Q: What does HSE06 give for the C$_{O}$–Si$_{Hf}$ complex in monoclinic hafnium dioxide (charge +1, spin 1/2, on the O site with 4 Hf at a mean 2.20 Å, about C1 symmetry, nucleus: O with 3 Hf at 2.06 to 2.16 Å, 2.85 Å from the atom with the most spin) (remark: this charge is never the stable one)?
A: The p-orbital spin population in the atom's PAW sphere is 0.006 electrons.